| compound | case | theory | remark | quadrupole coupling C_Q of ¹⁷O [MHz] |
|---|---|---|---|---|
| a-InGaZnO₄ obtained at a quenching rate of 3 K ps⁻¹ | O atom (bonded to 2 In and 1 Ga; 3.77 Å from the defect) at interstitial H (charge -1; as H on metal; nearest metals Zn at 1.8 Å, In at 2.0 Å, Zn at 2.1 Å, Ga at 3.1 Å and Ga at 3.4 Å) | HSE06 on r2SCAN geometries | such values missed their lab check; a learned potential made the glass; usually not the lowest form at this charge; includes a lasting rearrangement of the glass | 5.58 |